Simulation summary

formula & symmetry & method & cell volume per atom [A^3/atom] \\
\hline
rhombohedral K2CuFeO4 & R-3m & r2SCAN+U & 12 \\